DFT results

crystal  symmetry  case  functional  remark  result
monoclinic LaRhSi$_{2}$  P2$_{1}$/m  -  DFT (LDA)  doubtful: it includes the strain energy of another functional's geometry  heat of formation -0.95 eV atom⁻¹
monoclinic Fe$_{2}$PdNi$_{6}$ (001)  C2/m  14.3 Å thick  DFT-PBEsol  -  net spin moment 1.10 μ_B/atom
In3GaAsSb3  R3m  (11-20) surface, 11.2 Å film  DFT-PBEsol  -  CBM depth below vacuum 4.13 eV
tetragonal TaPd$_{2}$Cu (110)  P4/mmm  10.0 Å thick  rev-vdW-DF2  doubtful: it includes the strain energy of another functional's geometry  surface energy γ 2.17 J m⁻²